Within r2SCAN meta-GGA, the (110) surface of Ti2MnIn (P4/mmm) (6.4 Å film) is found to have a surface formation energy of 1.85 J m⁻². The (110) surface of Ti2Fe (I4/mmm) (12.5 Å film) was studied in rMS-RPBEl, where its work function equals 3.97 eV. Within TM, a Pb-on-Al substitution in orthorhombic CaAuAl$_2$ (Cmcm) (1/16 substitution) (remark: doubtful: it includes the strain energy of another functional's geometry) is found to have a ΔE$_{sub}$ of 0.51 eV. Zr3Ti3V4Si6 (Amm2) was studied in HSE06 hybrid DFT, where its DOS within ~0.4 eV of E$_F$ equals 0.449 states/eV per atom. Within HSE06 hybrid DFT, a neutral Y vacancy in tetragonal La$_2$YGaN (P4/mmm) (supercell size: 30 atoms) is found to have a DOS within ~0.4 eV of E$_F$ of 0.359 states/eV per atom. A (10-10) slab of trigonal TiMn$_2$O$_6$ (P-31m) (d$_{slab}$ = 4.1 Å) was studied in PET-OMat-S (machine-learned potential) (remark: not the ground state), where its surface formation energy equals 1.77 J m⁻². Within r2SCAN meta-GGA, a (110) slab of cubic barium fluosilicate (Fm-3m) (d$_{slab}$ = 12.1 Å) is found to have an ionisation energy of 7.87 eV. Within DFT (PBEsol), tetragonal ordered Hf$_{0.5}$Ti$_{0.5}$Au$_5$Zn$_4$ (I4/mmm) (remark: doubtful) is found to have a DOS within ~0.4 eV of E$_F$ of 0.387 states/eV per atom and an alloy formation enthalpy from the P4/mmm parent compounds HfAu$_5$Zn$_4$ and TiAu$_5$Zn$_4$ of -0.841 meV atom⁻¹. Within DFT (PBEsol), a (110) slab of cubic HgTl (Pm-3m) (d$_{slab}$ = 8.0 Å) is found to have a work function of 3.93 eV. Within MACE-MPA-0 (machine-learned potential), a neutral C vacancy (site 2 of 2) in monoclinic Zr$_4$Nb$_2$C$_3$N$_3$ (C2/m) (36-site supercell, all Δμ = 0 relative to the elemental phases) is found to have a formation energy of 1.59 eV. Within HSE06 hybrid DFT, NiPdAuZn (Pmmm) (remark: doubtful: the cell isn't fully relaxed) is found to have a cell volume per atom of 14.6 Å³/atom. hexagonal SrCu$_3$Si$_2$ (P6$_3$/mmc) was studied in vdW-DF-cx (remark: doubtful: it includes the strain energy of another functional's geometry), where its formation enthalpy equals -0.26 eV atom⁻¹. Within r2SCAN meta-GGA, a sheet of ScSb3Se4Te2 (Cm) (2 layers) (remark: doubtful) is found to have an ionisation energy of 5.80 eV. Within r2SCAN meta-GGA, a neutral W vacancy (site 1 of 3) in monoclinic W$_3$VS$_4$Se$_4$ (Cm) (24-site supercell, all Δμ = 0 relative to the elemental phases) (remark: doubtful: it includes the strain energy of another functional's geometry) is found to have a formation energy of 5.18 eV. Within r2SCAN+SOC, a Se-on-S substitution (next to 6 Y) in trigonal SrY$_2$S$_3$ (P-3m1) (1/12 substitution) is found to have a ΔE$_{sub}$ of 0.61 eV. Within DFT (PBEsol), monoclinic Cu$_3$Pd$_5$Sn$_3$ (Cm) (remark: doubtful: the cell and its end members may not have kept one structure) is found to have an alloy formation enthalpy from the C2/m parent compounds Pd$_8$Sn$_3$ and Cu$_8$Sn$_3$ of -47.40 meV atom⁻¹.